[r2SCAN] NaTbS2 (R-3m, no. 166): B/G ratio = 1.48, longitudinal wave velocity = 4.57 km s⁻¹, shear-wave speed c_s = 2.72 km s⁻¹, average sound speed v_avg = 3.02 km s⁻¹, θ_D = 316 K, κ_min = 0.69 W/m·K
[r2SCAN + spin-orbit coupling] RbSiSe3 (P-1): r2SCAN E_g w/ SOC = 1.81 eV
[r2SCAN] Ta4NbW4 (I4/mmm, no. 139): Ta 5d projected DOS at the Fermi level (states/eV per Ta atom) = 0.74, Nb 4d projected DOS at the Fermi level (states/eV per Nb atom) = 1.14, W 5d projected DOS at the Fermi level (states/eV per W atom) = 0.57
[r2SCAN] perovskite-type NdRh3B: Im ε_inter at ħω = 0.5 eV = 17, Im ε_inter at ħω = 0.75 eV = 15, Im ε_inter at ħω = 1 eV = 10, Im ε_inter at ħω = 1.25 eV = 15, Im ε_inter at ħω = 1.5 eV = 18, Im ε_inter at ħω = 2 eV = 27
[r2SCAN+rVV10] Ag2Sn3Se4 (C2/m, no. 12): mean Ag Bader volume = 19.8 Å^3, mean Sn Bader volume = 23.8 Å^3, mean Se Bader volume = 27.8 Å^3
[HSE06] CaLa2Sn2 (P4/mbm, no. 127): calculated bandgap = 0.00 eV
[r2SCAN] spinel ZnGa2O4 (Fd-3m): E(VB) − E(VB−1) = 0.00 eV
[r2SCAN] Ca2Pt4ZnGa3 (P-4m2): Re ε_r at 633 nm wavelength = -11, imaginary part of the relative permittivity at 633 nm = 16
[r2SCAN] La6IrPd3 (P2_1/c, no. 14): g(E_F) = 0.85 per eV per atom
[r2SCAN] LiTlZnSe2 (C2/m, no. 12): mean Li Bader volume = 3.6 Å^3, mean Tl Bader volume = 32.0 Å^3, mean Zn Bader volume = 14.7 Å^3, mean Se Bader volume = 35.2 Å^3
[r2SCAN+U+rVV10] CsCaTiBr6 (C2, no. 5): magnetization = 0.034 T
[r2SCAN] La4MnSn8 (Pmm2, no. 25): magnitude of the spin contribution to the manganese magnetic moment in the presence of SOC = 3.82 μ_B
[r2SCAN] Zr2TiNi2 (P4/mbm, no. 127): (ρλ)_max (worst transport axis) = 31.1 ×10⁻¹⁶ Ω m²
[r2SCAN] MgCu8Ga3 (P3m1, no. 156): Re ε_r at 633 nm wavelength = -22, imaginary part of the relative permittivity at 633 nm = 23
[r2SCAN] Ca2Au3AlGe4 (P-4m2, no. 115): unscreened plasma frequency = 4.39 eV, r.m.s. Fermi speed = 7.89 ×10⁵ m/s, figure of merit ρ_0λ = 22.0 ×10⁻¹⁶ Ω m², minimum plasma energy ħω_p = 2.38 eV, ħω_p (max) = 5.10 eV, ρ × λ (best axis) = 16.9 ×10⁻¹⁶ Ω m²
[r2SCAN+rVV10] PdIBr (P2_1/c, no. 14): closest Pd–Br contact distance = 2.49 Å, closest Pd–I contact distance = 2.60 Å
[r2SCAN+rVV10] BeCdSn2As4 (I-42m, no. 121): cadmium 4d occupation number per atom = 10, occupied Cd 4d band centre relative to the VBM = -8.45 eV, tin 5s occupation number per atom = 1.3, occupied Sn 5s band centre relative to the VBM = -7.89 eV, tin 5p occupation number per atom = 2.2, arsenic 4s occupation number per atom = 1.5
[r2SCAN shifted to the HSE06 gap + spin-orbit coupling] CaN2I2 (C2/m, no. 12): refractive index at 589 nm at 6° to the c axis = 1.76, index of refraction for b-polarized light (589 nm) = 1.80, 589 nm index of refraction with vibration direction approximately normal to (100) = 1.85
[r2SCAN] Ca3AgAu6Ge4 (Imm2): C_abs/V of a small sphere in water (400–700 nm) = 15 μm²/μm³, C_abs/V of a small sphere in water (700–1350 nm) = 5.6 μm²/μm³
[r2SCAN] MgSn (C2/m, no. 12): bare Drude plasma energy = 7.16 eV, lowest of the three principal unscreened plasma energies = 5.45 eV, lowest plasmon energy ħω_pl = 13.01 eV, localised surface plasmon Q factor (−ε_1/ε_2) for 633 nm light = 0.11, percentage of solar radiation absorbed by an opaque slab = 29 %, visible light transmittance of a 10 nm film = 13 %
[r2SCAN] ErMnNi4 (F-43m): C_abs/V of a small sphere in water (400–700 nm) = 18 μm²/μm³, C_abs/V of a small sphere in water (700–1350 nm) = 3.5 μm²/μm³
[r2SCAN] CaPd6Bi6 (Immm): g(E_F) = 0.53 per eV per atom
[r2SCAN] Sc2Pt6Al15 (Cmcm, no. 63): mean atomic volume = 16.6 Å³ per atom
[r2SCAN] Sr2PtSbO6 (C2/m, no. 12): platinum 5d occupation number per atom = 7.9, occupied Pt 5d band centre relative to the VBM = -2.77 eV, antimony 5s occupation number per atom = 0.7, occupied Sb 5s band centre relative to the VBM = -8.17 eV, antimony 5p occupation number per atom = 1.1, occupied Sb 5p band centre relative to the VBM = -4.90 eV